DFT results

We ran r²SCAN on Sr6CaMg5 [Cmmm, orthorhombic] and found that its mean atomic volume is 38.9 A^3/atom.

We ran r²SCAN on Na2HfTe3O12 [R-3m, rhombohedral] and found that its Vzz(Na) is 0.62 ×10²¹ V/m², its η of the EFG at Na is 0.00, its magnitude of e²qQ/h at the Na site is 1.56 MHz, its max. NQR freq. (Na) is 0.778 MHz, its Vzz(Hf) is -8.79 ×10²¹ V/m² and its η of the EFG at Hf is 0.00.

When SrHfSi2O7 [P21/c, monoclinic] is calculated with r²SCAN, the mean Bader charge on strontium atoms is 1.69 e, the mean Bader charge on hafnium atoms is 2.81 e, the mean Bader charge on silicon atoms is 3.32 e and the mean Bader charge on oxygen atoms is -1.59 e.

We ran r2SCAN+rVV10 on ScZrTe4 [P2/m, monoclinic] and found that its worst-axis ρ0λ is 43.8 ×10⁻¹⁶ Ω m².

We ran r²SCAN on the Mössbauer signal from 193Ir nuclei in BiGa2IrO8 [Cmmm, orthorhombic] and found that its Ir Mössbauer shift δ (w.r.t. Ir metal) is 0.05 mm/s.

We ran r²SCAN on MoRh7 [Fm-3m, cubic] and found that its imaginary part of the dielectric constant due to interband transitions at 0.5 eV is 137, its imaginary part of the dielectric constant due to interband transitions at 0.75 eV is 126, its imaginary part of the dielectric constant due to interband transitions at 1 eV is 118, its imaginary part of the dielectric constant due to interband transitions at 1.25 eV is 91, its imaginary part of the dielectric constant due to interband transitions at 1.5 eV is 56 and its imaginary part of the dielectric constant due to interband transitions at 2 eV is 39.

When C14H10O2N4 [P-1, triclinic] is calculated with r2SCAN+rVV10, the NN C–H separation is 1.08 angstrom, the NN C–N separation is 1.32 angstrom, the NN C–O separation is 1.35 angstrom and the closest C–C contact distance is 1.38 angstrom.

When LiBa3IrO6 [C2/c, monoclinic] is calculated with r2SCAN shifted to the HSE06 gap, the real part of the refractive index for E ∥ b at 589 nm is 1.95, the n(589 nm, E ⊥ ab) is 2.10 and the na(589 nm) is 2.63.

When Gd2CoSiI2 [P3m1] is calculated with r2SCAN+rVV10, the occupation n_5d per Gd atom is 2.1, the occupation n_4f per Gd atom is 7.1, the Gd 4f-band center vs. EF (occupied states) is -5.24 eV, the occupation n_3d per Co atom is 7.9, the Co 3d-band center vs. EF (occupied states) is -1.53 eV and the occupation n_3p per Si atom is 3.1.

We ran r2SCAN+rVV10 on TlMg2In2Cl7 [C2/m, monoclinic] and found that its formation energy per atom is -1.64 eV/atom.

We ran r2SCAN+rVV10 on C16H11Cl2NOS [P-1] and found that its magnitude of e²qQ/h at the N site is 3.33 MHz, its max. NQR freq. (N) is 2.94 MHz, its Vzz(S) is -23.9 ×10²¹ V/m², its η of the EFG at S is 0.75, its magnitude of e²qQ/h at the S site is 40.2 MHz and its max. NQR freq. (S) is 21.9 MHz.

When TaMoIr2 [P4/mmm, tetragonal] is calculated with r²SCAN, the mean atomic volume is 15.3 A^3/atom.